First-principles data

m-hafnium dioxide, Zr incorporated on the Hf sublattice complexed with F incorporated on the O sublattice, charge-state-specific ground-state geometry | HSE06 (remark: the supercell may bias an open shell's anisotropy; its two charges lie on unlike sites or axes; not checked against measurements) | Fermi level above EV at which the stable charge state changes between +1 and 0, for a hydrostatic volume change of -1.5%: 5.245 eV | Fermi level above EV at which the stable charge state changes between +1 and 0, for a hydrostatic volume change of +1.5%: 5.155 eV | Fermi level above EV at which the stable charge state changes between +1 and 0, with -2% biaxial strain in the (001) plane: 5.295 eV | Fermi level above EV at which the stable charge state changes between +1 and 0, with +2% biaxial strain in the (001) plane: 5.118 eV | CTL (+1/0) referenced to the valence band edge at -1% strain, uniaxial loading along [100]: 5.247 eV | CTL (+1/0) referenced to the valence band edge at +1% strain, uniaxial loading along [100]: 5.134 eV